PBEsol gives SrMnIn₂ in No. 129 an E_f of 0.1 eV/atom.
PBEsol gives CuZnSi2O6 in R3 an E_f of -2.0 eV/atom.
WC gives PbHfO₂F₂ in No. 160 an E_f of -2.9 eV/atom.
PET-OMAD-S (machine-learned potential) gives SnSi2 in Imm2 an E_f of 0.1 eV/atom.
PBE+D3(BJ) gives NbWS4 in P-6m2 an E_f of -1.0 eV/atom.
r2SCAN predicts that BiPb2TaO6 in C2/m has an E_f of -1.9 eV/atom.
PBE gives Ru₂CoNiSi₈ in No. 10 (remark: doubtful: it includes the strain energy of another functional's geometry) an E_f of -0.3 eV/atom.
r2SCAN predicts that Ru4Ge3Sn in R3 (remark: doubtful: it includes the strain energy of another functional's geometry) has an E_f of -0.2 eV/atom.
rVV10 gives Ge₂Si in No. 139 (remark: doubtful: it includes the strain energy of another functional's geometry) an E_f of 0.5 eV/atom.
PBEsol predicts that CuSiO₃ (copper metasilicate) in No. 44 has an E_f of -1.8 eV/atom.
r2SCAN gives SiSb in No. 225 (remark: doubtful: it includes the strain energy of another functional's geometry) an E_f of 0.4 eV/atom.
PBEsol gives Co2Si-type dinickel germanide an E_f of -0.4 eV/atom. In the lab, it shows a formation enthalpy of -26.3 kcal/mol (298 K).
SevenNet-0 (machine-learned potential) gives ordered InP₀.₂As₀.₈ in No. 82 an E_f of -0.2 eV/atom.
r²SCAN+rVV10 gives WS₂ (tungsten disulphide) in No. 31 (remark: doubtful: it includes the strain energy of another functional's geometry) an E_f of -0.8 eV/atom. When WS2 (C7, P63/mmc) is measured, the formation enthalpy is -259.4 kJ/mol (298.15 K).
PET-OMat-S (machine-learned potential) predicts that HfRuSi in No. 189 has an E_f of -0.9 eV/atom.
PBEsol gives Pb6SeTe5 in P2/m an E_f of -0.4 eV/atom.
PBE+D3(BJ) gives Hg2PBr in R3m an E_f of -0.1 eV/atom.
PBE gives PdNi₃Ge₄ in No. 6 an E_f of -0.3 eV/atom.
PBEsol predicts that Sc₂YAlO₆ in No. 187 has an E_f of -3.3 eV/atom.
SevenNet-0 (machine-learned potential) gives CuInSSe in No. 9 an E_f of -0.5 eV/atom.
LDA predicts that TaAl in P4/mmm has an E_f of -0.2 eV/atom. Experiment gives TaAl (phase not stated) a formation enthalpy of -0.416 eV/atom (298 K).
LDA gives PtMn in No. 123 (remark: not the ground state; doubtful: it relaxed to a cell whose proportions differ from the given one's by over 8%) an E_f of -0.1 eV/atom.
PBEsol predicts that ordered TiSi₀.₅Ge₀.₅ in No. 12 has an E_f of -0.6 eV/atom.
PET-OMAD-S (machine-learned potential) gives Cu3PS4 in Pc an E_f of -0.2 eV/atom.
rVV10 gives BaPtAs in No. 198 (remark: doubtful: it includes the strain energy of another functional's geometry) an E_f of -1.0 eV/atom.
PET-OMat-S (machine-learned potential) predicts that Sn₂AuIn in No. 225 has an E_f of 0.0 eV/atom.
r²SCAN+D3(BJ) gives Rb₃HI₂ in No. 123 (remark: doubtful: it includes the strain energy of another functional's geometry) an E_f of -1.3 eV/atom.
PBE gives Dy₂Fe₂Zn in No. 43 an E_f of 0.0 eV/atom.
r2SCAN gives Mg2NiH4 in Cmmm an E_f of -0.2 eV/atom.
PET-OMat-S (machine-learned potential) predicts that InAlSe₃ in No. 194 has an E_f of -0.6 eV/atom.
r2SCAN gives Sn2SO3 in R-3m an E_f of -1.4 eV/atom.
PBE gives NaLiTe in P4/nmm an E_f of -1.0 eV/atom.